Calculated properties

When Ga₂GeO₅ [Pnnm] is calculated with HSE06 hybrid DFT, the computed minimum direct band gap is 4.50 eV, the crystal density is 4.92 g/cm3 and the decomposition energy ΔEd (compound minus competing phases) is -4 meV/atom. Experiment gives Ga2GeO5 (Pnnm) a density of 4.98 g/cm³.